{"formula": "Nb5Se4", "sg": "I4/m", "xc": "r²SCAN", "absorption of a small sphere in water (400 to 700 nm) [μm²/μm³]": 15, "absorption of a small sphere in water (700 to 1350 nm) [μm²/μm³]": 5.9}
{"formula": "Ta4Ru2N", "sg": "Fd-3m", "xc": "r²SCAN", "absorption of a small sphere in water (400 to 700 nm) [μm²/μm³]": 12, "absorption of a small sphere in water (700 to 1350 nm) [μm²/μm³]": 3.9}
{"formula": "Nb3Rh3Ir2", "sg": "Pmmm", "xc": "r²SCAN", "absorption of a small sphere in water (400 to 700 nm) [μm²/μm³]": 7.7, "absorption of a small sphere in water (700 to 1350 nm) [μm²/μm³]": 3.0}
{"formula": "Sc6Sb5Se", "sg": "C2/m", "xc": "r²SCAN", "absorption of a small sphere in water (400 to 700 nm) [μm²/μm³]": 13, "absorption of a small sphere in water (700 to 1350 nm) [μm²/μm³]": 5.3}